Calculated properties

- Sr₄Sb₂N, thin (100)-oriented layer, film thickness ~10 Å, plane indexed on the ordered lattice, P replacing the outermost Sb atoms: hybrid DFT (HSE06) work function 3.31 eV